Computed values

Calculations on the (11-20) face of hexagonal CaZnPH (space group P6₃mc, no. 186) (9.9 Å film) with r2SCAN meta-GGA yield an ionisation energy of 4.24 eV. Calculations on the (100) face of tetragonal MgCu₂SiS₄ (space group I-42m, no. 121) (8.1 Å film) with r2SCAN meta-GGA yield an ionisation energy of 5.48 eV. With r2SCAN+D3(BJ), we obtain for a sheet of As2O3 (space group P21) (1 layer) an ionisation energy of 6.33 eV. Calculations on the (11-20) face of rhombohedral LiNbO₂ (lithium niobite) (space group R3m, no. 160) (7.2 Å film) with r2SCAN+D3(BJ) yield an ionisation energy of 3.22 eV.